fluorinated wurtzite ZnO(10-10), with 11.9 F per nm², Zr atom (in Cl3Zr; bonded to 3 Cl, and to 2 F and O of the surface) of reacted ZrCl4 (split into Cl3F2Zr (with F2 from the slab, on O and Zn) and Cl (on Zn)), coverage 0.75 per nm² | HSE06 ΔSCF on r2SCAN+rVV10 geometries (remark: not checked against measurements; the surface is metastable, as it has a lower form; other products may be lower; less sure, as electrons probably drifted into a level that the hole pulls down; less sure for a transition metal in a compound) | shift in Zr 3d5/2 core ionisation energy relative to zirconium attached to 4 Cl in ZrCl4 gas 0.35 eV
OH-terminated m-ZrO2(-111) (4.5 bridging OH nm⁻²), surface Zr atom (bonded to 6 O, and to F of the adsorbate; 1.6 Å below the adsorbate-free surface's top heavy atom) beside intact adsorbed XeF2, 0.75 nm⁻² coverage | HSE06 ΔSCF on r2SCAN+rVV10 geometries (remark: its lab check passed, but had no case like this; at best metastable, as a reacted form is lower; less sure for a transition metal in a compound) | Zr 3d5/2 BE shift from the substrate signal -0.16 eV
amorphous InGaZnO4 with 6.9 OH groups/nm², Zr atom (in C7H12NOZr; bonded to O, N and 5 C, and to 2 O of the surface) of the adsorbed product of the step O-Zr(C5H5)(NMe2)2* + H2O → O-Zr(C5H5)(NMe2)(OH)* + HNMe2 (earlier: ZrCp(NMe2)3 binds at O-H and loses NMe2 as HNMe2), 0.86 nm⁻² coverage | HSE06 ΔSCF on r2SCAN+rVV10 geometries (remark: not checked against measurements; one small patch, and a learned potential made the glass; the surface is metastable, as it has a lower form; the product may have lower forms; less sure for a transition metal in a compound) | ΔBE Zr 3d5/2 vs. isolated ZrCp(NMe2)3 molecule (Zr bonded to 3 N and 5 C) 0.58 eV
(2×1)-reconstructed Si(100) surface with each dimer atom capped by one F, Zr atom (in C8H24N4Zr; bonded to 4 N, and to 2 F of the surface) of reacted Zr(NMe2)4 (split into C4H12F2N2Zr (with F2 from the slab, with no bond to the surface) and 2 × C2H6N (on Si)), 0.85 nm⁻² coverage | PBEsol ΔSCF on r2SCAN+rVV10 geometries (remark: not checked against measurements; other products may be lower; less sure for a transition metal in a compound) | ΔE_B(Zr 3d5/2) vs. Zr bonded to 4 N in the free Zr(NMe2)4 molecule 1.44 eV
bare amorphous Al2O3, Zr atom (in Cl3Zr; bonded to 3 Cl, and to 2 O of the surface) of reacted ZrCl4 (split into Cl3Zr (on Al and O) and Cl (on Al)), coverage 0.90 per nm² | PBEsol ΔSCF on r2SCAN+rVV10 geometries (remark: not checked against measurements; one small patch, and a learned potential made the glass; other products may be lower; less sure for a transition metal in a compound) | shift in Zr 3d5/2 core ionisation energy relative to zirconium attached to 4 Cl in ZrCl4 gas -0.70 eV